DFT results

amorphous InGaZnO4, Zn atom (bonded to 4 O; to 5 O without the defect; 3.68 Å from the defect) at an O vacancy (charge +2; the missing O was bonded to 3 In and 1 Zn; nearest metals In at 2.2 Å, In at 2.4 Å, Zn at 2.5 Å, In at 2.5 Å and Zn at 3.1 Å) / LAK on r²SCAN geometries (remark: such values missed their lab check; a learned potential made the glass) / quadrupole coupling C_Q of ⁶⁷Zn 39.5 MHz
TiSi2 (Fddd, orthorhombic), hydrogen atoms inserted at random interstitial positions, defect-to-lattice-site ratio 2.9:100 / r²SCAN on PBEsol geometries / density of states at the Fermi level 0.32 states/(eV atom)
gaseous RuF(CO)2, name: dicarbonylfluororuthenium / ωB97M-V//ωB97X-D3(BJ) / change in the anion's energy on relaxing from the neutral's geometry -0.17 eV
TiAl2 (Cmmm, orthorhombic), Al–Ti vacancy pair, axes labelled so that a is shorter than b / PBEsol (remark: the same calculation in r2SCAN missed its lab check on diffusion in compounds; a lower path may exist) / activation energy of diffusion, formation plus migration (along c, stoichiometric crystal at 300 °C) 4.72 eV
clean RuAl(110), surface Al atom (bonded to 6 Ru and 3 Al, and to 2 C of the adsorbate; 0.1 Å below the adsorbate-free surface's top heavy atom) beside intact adsorbed (benzene)(1,3-cyclohexadiene)ruthenium, adsorbed at an areal density of 1.00/nm² / RPBE ΔSCF on r²SCAN+rVV10 geometries (remark: its lab check passed, but had no case like this; partly dissociated, with a bond stretched by over 18%; at best metastable, as a reacted form is lower) / core-level Al 2p3/2 binding-energy shift (relative to the substrate's own line) 0.50 eV
a-Ta2O5 with an OH site density of 4.7 sites/nm², reaction OH* + aniline → NHPh* + H2O, simulation cell cross-section 1.27 nm² / r²SCAN+rVV10 (remark: this method missed its lab check on barriers; one patch of a glass that a learned potential made; the slab has a lower form) / activation barrier (from the adsorbed state) 1.36 eV / transition-state energy (relative to the separated reactants) -0.13 eV
dissociative attachment of a free electron to AsOI (gas phase, products AsI⁻ and O) / B2GP-PLYP-D3(BJ)//ωB97X-D3(BJ) (remark: not checked against measurements) / thermochemical threshold energy at 0 K 3.58 eV
elementary step HCl* + O* → OH* + Cl* on NiSi(111) with mixed Ni/Si termination / harmonic transition-state theory on optB88-vdW//rev-vdW-DF2 (remark: the same calculation in rev-vdW-DF2 missed its lab check on barriers) / log10 of the forward rate constant in s⁻¹ (200 °C, per site at unit coverages) 11.4 / log10 of the forward rate constant in s⁻¹ (300 °C, per site at unit coverages) 11.4 / log10 of the forward rate constant in s⁻¹ (400 °C, per site at unit coverages) 11.4 / log10 of the backward rate constant in s⁻¹ (300 °C, per site at unit coverages) 0.5
bare monoclinic HfO2(-111) slab, one impact of a neutral 25 eV Ar atom, incident along the normal, aimed at a point 0.1 Å from the highest atom, which is O, on a line that passes 0.10 Å from O at the top and 1.82 Å from Hf 0.9 Å below the top, slab at 0 K / r²SCAN molecular dynamics (remark: not checked against measurements; one trajectory, not a mean) / number of the slab's bonds left broken (between the atoms that remain, after relaxing) 2 / number of new bonds in the slab (between the atoms that remain, after relaxing) 4
gaseous SiFCl, name: chlorofluorosilylene / r²SCAN-D4//ωB97X-D3(BJ) / adiabatic ionization energy 9.81 eV
β-Ga2O3 film (C2/m phase, (100) orientation, free-standing, 2 cation layers), indices defined for lattice constants 12.2, 3.0, 5.8 Å, nothing adsorbed / r²SCAN on r²SCAN+rVV10 geometries (remark: not checked against measurements) / surface energy (mean of both faces) 0.63 J/m2 / energy relative to the bulk β (C2/m) phase 346.5 meV per cation / magnitude of the difference between its faces' vacuum levels 0.00 eV
MgCl2(10-14), reaction Mg(acac)2* → Mg vacancy + Mg(acac)2(g) at a top Mg atom (originally bonded to 5 Cl), 1.56 nm^2 surface supercell / r²SCAN+rVV10 (remark: not checked against measurements) / desorption energy of the etch product 2.60 eV
free pair of neutral magnesium and tellurium atoms, lowest-energy electronic solution found, head-on encounter, energy as E_CM / scalar-relativistic ωB97M-V (remark: not checked against measurements; the basis may hold a barely bound electron too tightly) / distance of closest approach (at 3000 eV) 0.357 Å
S substituting for Co at the Σ9 (221)[1-10] symmetric tilt grain boundary in fluorite CoSi2, optimal segregation site, A = 1.27 nm² per solute atom / r²SCAN / shortest S-Si distance from the solute 2.20 Å / shortest S-Co distance from the solute 2.37 Å / Bader charge of the S solute -1.39 e / Voronoi volume of the S solute 14.3 Å³
clean p(2×2)-reconstructed Si(100) surface with asymmetric (buckled) dimers after uptake of 6.8 HF/nm², 1.18 nm^2 surface supercell / r²SCAN+rVV10 (remark: a rebuilt layer, which a real surface needn't reach) / mean Bader charge before the modification (lifted surface Si bonded to 3 F of the added atoms) -0.35 e / mean Bader charge after the modification (lifted surface Si bonded to 3 F of the added atoms) 2.14 e
antipolar orthorhombic (Pbca) ZrO2 with Sr on 6.25% of the cation sites and compensating vacancies on 3.12% of the O sites, with the dopants filling adjacent cation planes in turn, normal to the polar phase's b axis, stress-free, Zr30Sr2O62 cell / r²SCAN (remark: not checked against measurements) / shortest edge of the pseudocubic cell 5.061 Å / middle edge of the pseudocubic cell 5.155 Å / longest edge of the pseudocubic cell 5.302 Å
α-cristobalite SiO2(101) with 4.9 single silanols per nm², Cl atom (bonded to Al; accepting an H bond from O) of intact adsorbed AlCl, coverage 0.61 per nm² / r²SCAN ΔSCF on r²SCAN+rVV10 geometries (remark: its lab check passed, but had no case like this; at best metastable, as a reacted form is lower) / core-level Cl 2p3/2 binding energy (from the vacuum level of the adsorbate-free surface, calibrated to one measured line) 204.12 eV
gas-phase oxidative addition MoHCp(CO)2 + SiH4 → MoH2(SiH3)Cp(CO)2 / ωB97M-V//ωB97X-D3(BJ) (remark: this method missed its lab check on transition metals' reaction enthalpies; the bond is only partly broken in the product) / reaction enthalpy at 298 K -142.1 kJ/mol / Gibbs energy of reaction at 100 °C and 1 bar -84.5 kJ/mol / Gibbs energy of reaction at 200 °C and 1 bar -69.0 kJ/mol / Gibbs energy of reaction at 300 °C and 1 bar -53.8 kJ/mol / Gibbs energy of reaction at 400 °C and 1 bar -38.8 kJ/mol
a-In–Ga–Zn–O with cation ratio In:Ga:Zn = 2:3:1, Ga atom (bonded to 5 O; 2.43 Å from the defect) at an O vacancy holding two H (charge +2; as one H on metal and a hydroxyl; the missing O was bonded to 1 In and 2 Ga; nearest metals Ga at 2.0 Å, In at 2.0 Å, Ga at 2.5 Å, Zn at 3.5 Å and Ga at 3.5 Å) / r²SCAN (remark: such values missed their lab check; a learned potential made the glass) / quadrupole coupling C_Q of ⁷¹Ga 17.5 MHz / field-gradient asymmetry η 0.84
wurtzite GaN with 25% Zn and 25% Zr on the cation sublattice, zero stress, single Ga24Zn12Zr12N48 SQS, monodomain state / LDA (remark: not checked against measurements) / elastic constant C11 269 GPa / elastic constant C12 143 GPa / elastic constant C13 124 GPa / elastic constant C33 197 GPa / elastic constant C44 69 GPa
TiCl4 adsorbed on bare bixbyite In2O3(111), coverage 0.56 per nm², intact / RPA+rSE@PBEsol//r²SCAN+rVV10 (remark: not checked against measurements; partly dissociated, with a bond stretched by over 18%; at best metastable, as a reacted form is lower in r2SCAN+rVV10; a bond of the surface opens) / adsorption energy (negative if bound) -2.28 eV
H loss from adsorbed CHC to give C2* and H* on the Co/Si termination of CoSi(100) in the presence of preadsorbed Si (13.7 atoms nm⁻²), cell cross-section 1.17 nm^2 / RPBE//rev-vdW-DF2 (remark: not checked against measurements; the surface itself rearranges; the layer rearranges into a higher form than its reference, and a lower one may exist) / reaction energy (each species adsorbed separately) 0.63 eV
zinc blende ZnO co-doped with 4.17% Li and 4.17% Ga on the cation sites, relaxed lattice parameters and positions (zero stress), one Zn44Li2Ga2O48 SQS, no configurational averaging / r²SCAN+rVV10 / effective coordination number of O 4.0 / mean bond length of O 1.958 Å
gaseous SnMe2(dmp), name: (3-dimethylaminopropyl)dimethyltin / ωB97M-V//ωB97X-D3(BJ) (remark: not checked against measurements) / adiabatic ionization energy 4.43 eV
cyclo[CH2CH2CH2CH2CH]* + * → cyclo[CH2CH2CH2CHCH]* + H* over Ir(111) / harmonic transition-state theory on rev-vdW-DF2 (remark: this method missed its lab check on barriers) / log10 of the forward rate constant in s⁻¹ (200 °C) 10.3 / log10 of the forward rate constant in s⁻¹ (300 °C) 10.8 / log10 of the forward rate constant in s⁻¹ (400 °C) 11.1 / log10 of the backward rate constant in s⁻¹ (300 °C, per site at unit coverages) 6.4
reaction of HF with Si(GeH3)F2–GeH3 (model compound for SiGe) that cleaves the Si–Ge linkage in aqueous solution, associative pathway, 3 additional explicit waters, etchant concentration 1 mol/L / LC-ωPBE-D3(BJ)/SMD//B3LYP-D4 (remark: this method missed its lab check; in ωB97M-V/SMD it lies below a neighboring minimum, so is no barrier from that side) / Gibbs energy of the third transition state relative to the separated reactants (2 H transfers, 25 °C) 73.7 kJ/mol
wurtzite AlN doped with 50% In on the cation sites, relaxed lattice parameters and positions (zero stress), one Al24In24N48 SQS, no configurational averaging / r²SCAN (remark: the same calculation in HSE06 missed its lab check) / calculated band gap (counting any defect levels) 1.72 eV
gaseous MeN=CH2, name: N-methylmethanimine / ωB97M-V//ωB97X-D3(BJ) / vertical ionization energy 9.90 eV / adiabatic ionization energy 8.98 eV
TS for gas-phase protolytic ligand exchange between NbCl5 and HN(CH3)2 forming Nb(N(CH3)2)Cl4 with release of HCl, on the singlet surface / ωB97X-D3(BJ) / magnitude of the imaginary frequency 577 cm-1 / total Hirshfeld charge on the first reactant's atoms -0.06 e
gaseous SnMe(NH2)3, name: triamido(methyl)tin / ωB97M-V//ωB97X-D3(BJ) (remark: the ion is at best metastable) / Sn 5p share of the extra electron's orbital in the relaxed anion 31 % / N 2p share of the extra electron's orbital in the relaxed anion 29 % / Sn 5s share of the extra electron's orbital in the relaxed anion 19 % / H 1s share of the extra electron's orbital in the relaxed anion 5 % / share of the extra electron's orbital in the relaxed anion that lies outside the free atoms' occupied shells 10 % / root-mean-square radius of the extra electron's orbital in the relaxed anion 2.4 Å
CHOH on Al/Co-terminated CoAl(110) / rev-vdW-DF2 (remark: some starts fell apart, so it may be short-lived) / shortest bond from adsorbate C to surface Co 1.92 Å / shortest bond from adsorbate C to surface Al 2.34 Å / shortest bond from adsorbate O to surface Al 1.94 Å / C-H bond length within the adsorbate 1.10 Å / C-O bond length within the adsorbate 1.56 Å / O-H bond length within the adsorbate 0.98 Å
reaction CFClI2(g) + e⁻ → CFClI⁺(g) + I(g) + 2e⁻ / r²SCAN-D4//ωB97X-D3(BJ) / thermochemical threshold energy at 0 K 9.58 eV